First-principles data

At the hybrid DFT (HSE06) level, Ge<sub>2</sub>O<sub>3</sub> (R-3) shows a lowest photon energy hν with α ≥ 10 μm⁻¹ of 4.635 eV, a power reflection coefficient at 589 nm of 11.60 %, a real part of the complex refractive index at 589 nm of 2.033, an extinction coefficient k at 589 nm of 0.000, a real part of the complex refractive index at 193 nm of 1.954 and an extinction coefficient k at 193 nm of 0.739.
At the r2SCAN+D3(BJ)-ATM+SOC level, a neutral vacancy on the carbon sublattice (V<sub>C</sub>) in hafnium titanium indium carbide (Hf<sub>2</sub>TiInC) (P4/mmm) (30-atom cell, μ<sub>i</sub> = μ<sub>i</sub>(pure element)) (remark: doubtful: it includes the strain energy of another functional's geometry) shows a formation energy E<sub>f</sub> of 2.47 eV.